DFT results

Formula	Symmetry	Case	Method	Result
FrRbAu4P2	I-4m2	197Au Mössbauer spectrum	r2SCAN+rVV10	quadrupole splitting (Au) -6.69 mm/s; field gradient Vzz (Au) -61.4 ×10²¹ V/m²; field gradient's asymmetry (Au) 0.41
SrRuIr2Ga4	R-3m	193Ir Mössbauer spectrum	r2SCAN meta-GGA	quadrupole splitting (Ir) -0.17 mm/s; field gradient Vzz (Ir) -1.11 ×10²¹ V/m²; field gradient's asymmetry (Ir) 0.00
rhombohedral Pt$_2$AuZn	R$\bar{3}$m	197Au Mössbauer spectroscopy	r2SCAN meta-GGA	quadrupole splitting (Au) -0.09 mm/s; field gradient Vzz (Au) -0.89 ×10²¹ V/m²; field gradient's asymmetry (Au) 0.00
cubic Ti$_6$IrAu	Pm$\bar{3}$	197Au Mössbauer spectroscopy	r2SCAN meta-GGA	quadrupole splitting (Au) 0.11 mm/s; field gradient Vzz (Au) 0.97 ×10²¹ V/m²; field gradient's asymmetry (Au) 0.41
monoclinic KCdAuS$_2$	P2/c	197Au Mössbauer spectroscopy	r2SCAN+rVV10	quadrupole splitting (Au) -5.98 mm/s; field gradient Vzz (Au) -56.1 ×10²¹ V/m²; field gradient's asymmetry (Au) 0.18
HfCu2Au	Pmmn	197Au Mössbauer spectrum	r2SCAN meta-GGA	quadrupole splitting (Au) 1.11 mm/s; field gradient Vzz (Au) 10.1 ×10²¹ V/m²; field gradient's asymmetry (Au) 0.44
tetragonal La$_2$Rh$_4$AuSb$_3$	P$\bar{4}$m2	197Au Mössbauer spectroscopy	r2SCAN meta-GGA	quadrupole splitting (Au) 0.70 mm/s; field gradient Vzz (Au) 6.59 ×10²¹ V/m²; field gradient's asymmetry (Au) 0.00
PdCuAu	Cmcm	197Au Mössbauer spectrum	r2SCAN meta-GGA	quadrupole splitting (Au) -0.29 mm/s; field gradient Vzz (Au) -2.68 ×10²¹ V/m²; field gradient's asymmetry (Au) 0.32
tetragonal Y$_5$Ir$_2$Sb	I4/mcm	193Ir Mössbauer spectroscopy	r2SCAN meta-GGA	quadrupole splitting (Ir) -1.68 mm/s; field gradient Vzz (Ir) -9.88 ×10²¹ V/m²; field gradient's asymmetry (Ir) 0.80
monoclinic CrIrO$_4$	P2/c	193Ir Mössbauer spectroscopy	r2SCAN meta-GGA	quadrupole splitting (Ir) 2.40 mm/s; field gradient Vzz (Ir) 14.6 ×10²¹ V/m²; field gradient's asymmetry (Ir) 0.63
orthorhombic CuAg$_5$Au$_2$	Pbam	197Au Mössbauer spectroscopy	r2SCAN meta-GGA	quadrupole splitting (Au) -0.60 mm/s; field gradient Vzz (Au) -5.61 ×10²¹ V/m²; field gradient's asymmetry (Au) 0.27
tetragonal Mn$_5$Pd$_4$Au	P4/mmm	197Au Mössbauer spectroscopy	r2SCAN meta-GGA	quadrupole splitting (Au) -0.05 mm/s; field gradient Vzz (Au) -0.48 ×10²¹ V/m²; field gradient's asymmetry (Au) 0.00
orthorhombic Ca$_4$AuSn$_3$	Pmm2	197Au Mössbauer spectroscopy	r2SCAN meta-GGA	quadrupole splitting (Au) 1.62 mm/s; field gradient Vzz (Au) 14.9 ×10²¹ V/m²; field gradient's asymmetry (Au) 0.38
orthorhombic Sr$_2$AuO$_3$	Immm	197Au Mössbauer spectroscopy	r2SCAN meta-GGA	quadrupole splitting (Au) 4.22 mm/s; field gradient Vzz (Au) 39.4 ×10²¹ V/m²; field gradient's asymmetry (Au) 0.25
Y2FeIrGa4	Amm2	193Ir Mössbauer spectrum	r2SCAN meta-GGA	quadrupole splitting (Ir) 2.24 mm/s; field gradient Vzz (Ir) 13.6 ×10²¹ V/m²; field gradient's asymmetry (Ir) 0.63
trigonal K$_3$AgAu$_2$Cl$_9$	P$\bar{3}$m1	197Au Mössbauer spectroscopy	r2SCAN+rVV10	quadrupole splitting (Au) 0.09 mm/s; field gradient Vzz (Au) 0.87 ×10²¹ V/m²; field gradient's asymmetry (Au) 0.00
trigonal SrMgIrO$_6$	P312	193Ir Mössbauer spectroscopy	r2SCAN meta-GGA	quadrupole splitting (Ir) -1.00 mm/s; field gradient Vzz (Ir) -6.49 ×10²¹ V/m²; field gradient's asymmetry (Ir) 0.00
trigonal RbAu$_3$Se$_2$	P$\bar{3}$m1	197Au Mössbauer spectroscopy	r2SCAN+rVV10	quadrupole splitting (Au) -4.01 mm/s; field gradient Vzz (Au) -37.7 ×10²¹ V/m²; field gradient's asymmetry (Au) 0.13
orthorhombic ScIrH$_3$	Cmcm	193Ir Mössbauer spectroscopy	r2SCAN meta-GGA	quadrupole splitting (Ir) 3.41 mm/s; field gradient Vzz (Ir) 22.1 ×10²¹ V/m²; field gradient's asymmetry (Ir) 0.09
monoclinic MgNiAu$_2$O$_6$	C2/c	197Au Mössbauer spectroscopy	r2SCAN meta-GGA	quadrupole splitting (Au) 0.71 mm/s; field gradient Vzz (Au) 5.92 ×10²¹ V/m²; field gradient's asymmetry (Au) 0.91
hexagonal Ba$_3$InRuIrO$_9$	P6$_3$mc	193Ir Mössbauer spectroscopy	r2SCAN meta-GGA	quadrupole splitting (Ir) 5.97 mm/s; field gradient Vzz (Ir) 38.7 ×10²¹ V/m²; field gradient's asymmetry (Ir) 0.07
La2Rh4AuGe3	P-4m2	197Au Mössbauer spectrum	r2SCAN meta-GGA	quadrupole splitting (Au) 0.12 mm/s; field gradient Vzz (Au) 1.17 ×10²¹ V/m²; field gradient's asymmetry (Au) 0.00
Sr3AuGa	C2/m	197Au Mössbauer spectrum	r2SCAN meta-GGA	quadrupole splitting (Au) -1.03 mm/s; field gradient Vzz (Au) -8.84 ×10²¹ V/m²; field gradient's asymmetry (Au) 0.81
tetragonal TmAu$_2$	I4/mmm	197Au Mössbauer spectroscopy	r2SCAN meta-GGA	quadrupole splitting (Au) -1.40 mm/s; field gradient Vzz (Au) -13.2 ×10²¹ V/m²; field gradient's asymmetry (Au) 0.00